Calculated properties

WC gives tetragonal CoAl3 [P4/mmm, No. 123] a N(E) within ~0.2 eV of EF of 0.450 states/eV per atom and an average band velocity magnitude at EF of 5.731 10⁵ m/s.